Calculated properties

formula  space group  theory  result
CaCd2P2  P-3m1  HSE  assured density-of-states mass of the electrons in HSE06 0.14 mₑ; complexity factor of the holes in HSE06 1.3; density-of-states mass of the holes in HSE06 0.69 mₑ; hole mass in HSE06, in the lightest direction 0.52 mₑ; hole mass in HSE06, in the heaviest direction 0.60 mₑ; least vertical distance from the holes' band to the next, near its edge, in HSE06 0.02 eV
LiBeSb  F-43m  a calculation of masses (PBEsol's bands fitted to HSE06's, with spin-orbit coupling)  assured density-of-states mass of the electrons in HSE06 1.74 mₑ